DFT results

compound & space group & case & theory & migration barrier in all three directions [eV] \\
\hline
alpha-B & R-3m, No. 166 & boron vacancy hopping, path: the easiest that leads in all three directions & r2SCAN on a learned potential's paths & 2.76 \\